Simulation summary

Crystal  Case  Functional  Remark  Result
gaseous RuCl(CO)4  name: tetracarbonylchlororuthenium  PBE0-D3(BJ)//ωB97X-D3(BJ)  not checked against measurements  vertical ionization energy 7.98 eV; adiabatic ionisation potential (AIP) 7.65 eV; vertical electron affinity EA_v 2.15 eV; electron affinity (adiabatic) 2.76 eV; VDE of the anion 3.76 eV
gaseous IrI3  name: iridium triiodide  B2GP-PLYP-D3(BJ)//ωB97X-D3(BJ)  not checked against measurements; includes a large, rough spin-orbit shift; a ground state's spin is unsure  vertical ionization energy 8.00 eV
gaseous Mo(cod)(CO)4  name: tetracarbonyl(1,5-cyclooctadiene)molybdenum  ωB97M-V//ωB97X-D3(BJ)  not checked against measurements  vertical ionization energy 7.10 eV; electron affinity (adiabatic) 0.05 eV; VDE of the anion 0.99 eV
gaseous SiFI3  name: fluorotriiodosilane  CCSD(T)//ωB97X-D3(BJ)  -  vertical ionization energy 9.60 eV; adiabatic ionisation potential (AIP) 9.45 eV
gaseous RuMe(CO)2  name: dicarbonyl(methyl)ruthenium  B2GP-PLYP-D3(BJ)//ωB97X-D3(BJ)  not checked against measurements  vertical ionization energy 8.88 eV; adiabatic ionisation potential (AIP) 7.16 eV; vertical electron affinity EA_v 2.12 eV; electron affinity (adiabatic) 2.41 eV; VDE of the anion 2.61 eV
gaseous BCl2(PH3)  name: dichloro(phosphine)boron  B2GP-PLYP-D3(BJ)//ωB97X-D3(BJ)  not checked against measurements  vertical ionization energy 6.54 eV; adiabatic ionisation potential (AIP) 6.07 eV; vertical electron affinity EA_v 0.16 eV; electron affinity (adiabatic) 0.84 eV
gaseous InH(OH)  name: hydrido(hydroxo)indium  PBE0-D3(BJ)//ωB97X-D3(BJ)  not checked against measurements  vertical ionization energy 8.10 eV; adiabatic ionisation potential (AIP) 7.12 eV; vertical electron affinity EA_v 1.24 eV; electron affinity (adiabatic) 1.64 eV; VDE of the anion 2.02 eV
gaseous Bi(SH)2  name: bis(sulfanyl)bismuth  B2GP-PLYP-D3(BJ)//ωB97X-D3(BJ)  not checked against measurements  vertical ionization energy 7.56 eV; adiabatic ionisation potential (AIP) 7.23 eV; vertical electron affinity EA_v 1.60 eV; electron affinity (adiabatic) 1.96 eV; VDE of the anion 2.07 eV
gaseous WF2  name: tungsten difluoride  r2SCAN-D4//ωB97X-D3(BJ)  not checked against measurements; a ground state's spin is unsure  vertical ionization energy 8.24 eV; adiabatic ionisation potential (AIP) 8.12 eV; vertical electron affinity EA_v 1.29 eV; electron affinity (adiabatic) 1.07 eV; VDE of the anion 1.50 eV
gaseous SnH2Et2  name: diethyldihydridotin  CCSD(T)//ωB97X-D3(BJ)  not checked against measurements  vertical ionization energy 9.50 eV; adiabatic ionisation potential (AIP) 8.63 eV
gaseous Rh(acac)3  name: tris(acetylacetonato)rhodium  PBE0-D3(BJ)//ωB97X-D3(BJ)  not checked against measurements  vertical ionization energy 7.32 eV; adiabatic ionisation potential (AIP) 7.27 eV; electron affinity (adiabatic) 0.59 eV; VDE of the anion 1.95 eV
gaseous Si(allyl)H3  name: (allyl)silane  r2SCAN-D4//ωB97X-D3(BJ)  not checked against measurements  vertical ionization energy 9.18 eV; adiabatic ionisation potential (AIP) 8.59 eV